| compound | case | method | remark | passivation reaction energy (negative if exothermic) exchanging atoms with orthorhombic S8 and N2 molecules (Fermi level at mid-gap of Si) [eV] |
|---|---|---|---|---|
| N dangling bond (backed by two Si) with S in place of the N near the interface of Si4O5N2 on Si(001) | a-Si4O5N2 side of interface 2, d = 3.7 Å | HSE06 | one site in one model; not checked against measurements | -1.34 |